{"compound": "CaO₈V₂Zr(100) surface", "space_group": "I4̄m2", "system": "d_slab = 10.5 Å", "method": "r²SCAN", "ionization energy [eV]": 7.67}
{"compound": "Cd4ZnSSe4", "space_group": "R3m", "system": "(11-20) surface, 6.3 Å film", "method": "r²SCAN", "ionization energy [eV]": 5.93}
{"compound": "ordered Mg₀.₅Cd₀.₂₅Zn₀.₂₅O(010) surface", "space_group": "Cm", "system": "d_slab = 5.0 Å", "method": "PBEsol", "ionization energy [eV]": 5.65}
{"compound": "Ge₂PtS₂Te₂", "system": "nanosheet", "method": "PBEsol", "ionization energy [eV]": 5.79}
{"compound": "In₂Sb₄Te₉", "space_group": "Cm", "system": "nanosheet, 1 monolayer", "method": "HLE17", "remark": "doubtful", "ionization energy [eV]": 6.43}
{"compound": "Cl₃In", "system": "Y_In center in a sheet, site fraction 1/8", "method": "mTASK", "ionization energy [eV]": 8.90}
{"compound": "Li2NiO2", "space_group": "P-3m1", "system": "(0001) surface, 4.9 Å film", "method": "HSE06", "ionization energy [eV]": 3.98}
{"compound": "Br₃Ce(101̄0) surface", "space_group": "P6₃/m", "system": "d_slab = 13.8 Å", "method": "HSE06", "ionization energy [eV]": 7.71}
{"compound": "Ba₂CaO₆U(010) surface", "space_group": "P2₁/c", "system": "d_slab = 12.2 Å", "method": "r2SCAN+D3(BJ)", "ionization energy [eV]": 4.89}
{"compound": "LuCuO3", "space_group": "Pnma", "system": "(100) surface, 9.1 Å film", "method": "r2SCAN+D3(BJ)-ATM", "ionization energy [eV]": 6.21}
{"compound": "S₆SnTiZr", "system": "Sn_Ti× center in a sheet, simulation box of 36 atoms", "method": "PBEsol", "ionization energy [eV]": 6.43}
{"compound": "CdIn4P4Se", "space_group": "R3m", "system": "(11-20) surface, 6.3 Å film", "method": "HSE06", "ionization energy [eV]": 5.67}
{"compound": "In4GaP4Sb", "space_group": "Imm2", "system": "(100) surface, 8.4 Å film", "method": "BEEF-vdW", "ionization energy [eV]": 4.83}
{"compound": "GeSi8C", "space_group": "R3m", "system": "(11-20) surface, 3.7 Å film", "method": "r²SCAN", "ionization energy [eV]": 5.34}
{"compound": "AcLaS4", "space_group": "Cm", "system": "(010) surface, 7.7 Å film", "method": "HISS+SOC", "ionization energy [eV]": 5.22}
{"compound": "double perovskite La₂MgO₆Zr(010) surface", "system": "d_slab = 11.5 Å", "method": "r²SCAN", "ionization energy [eV]": 5.76}
{"compound": "ordered GaAs₀.₄Sb₀.₆(100) surface", "space_group": "I4̄m2", "system": "d_slab = 6.3 Å", "method": "PBEsol", "ionization energy [eV]": 4.59}
{"compound": "Ga3AlPSb3", "space_group": "P3m1", "system": "(11-20) surface, 4.2 Å film", "method": "LDA", "ionization energy [eV]": 5.33}
{"compound": "ordered PbS₀.₅Te₀.₅(112̄0) surface", "space_group": "R3m", "system": "d_slab = 8.5 Å", "method": "LDA", "ionization energy [eV]": 4.91}
{"compound": "Cd₂Cs₂SnTe₄(010) surface", "space_group": "C2/m", "system": "d_slab = 4.6 Å", "method": "PBEsol", "ionization energy [eV]": 4.15}
{"compound": "MgN₂V(101̄0) surface", "space_group": "R3̄m", "system": "d_slab = 6.7 Å", "method": "HSE06", "ionization energy [eV]": 4.60}
{"compound": "Cs₄O₄Ru(001) surface", "space_group": "I4/m", "system": "d_slab = 5.9 Å", "method": "BEEF-vdW", "remark": "not the ground state", "ionization energy [eV]": 1.95}
{"compound": "MgS₃Sr₂(101̄0) surface", "space_group": "P3̄m1", "system": "d_slab = 14.0 Å", "method": "HISS", "ionization energy [eV]": 5.22}
{"compound": "ZrTeSe4", "space_group": "P2/m", "system": "sheet, 2 layers", "method": "LDA", "ionization energy [eV]": 5.87}
{"compound": "CF₂Sc₂", "space_group": "R3̄m", "system": "nanosheet, N = 2 layers", "method": "vdW-DF3-opt1", "ionization energy [eV]": 5.26}
{"compound": "Ba₂InPPb(010) surface", "space_group": "P2₁/m", "system": "d_slab = 4.7 Å", "method": "r²SCAN", "ionization energy [eV]": 2.45}
{"compound": "CGe₄Sn(100) surface", "space_group": "I4̄m2", "system": "H-terminated 5.7 Å slab", "method": "HSE06", "ionization energy [eV]": 4.15}
{"compound": "triclinic NbS₃", "system": "nanosheet, 1 monolayer", "method": "GAM", "ionization energy [eV]": 4.86}
{"compound": "AsCuGa₂Se₂(010) surface", "space_group": "Cmc2₁", "system": "d_slab = 3.4 Å", "method": "SOGGA", "ionization energy [eV]": 5.10}
{"compound": "SrMoO4", "space_group": "P21/c", "system": "(001) surface, 3.5 Å film", "method": "r2SCAN+rVV10", "ionization energy [eV]": 7.49}
{"compound": "BeS₂Zn(010) surface", "space_group": "Pmc2₁", "system": "d_slab = 12.5 Å", "method": "HSE06", "ionization energy [eV]": 6.63}
{"compound": "SrPb2F6", "space_group": "Immm", "system": "(001) surface, 18.6 Å film", "method": "HSE06", "ionization energy [eV]": 7.10}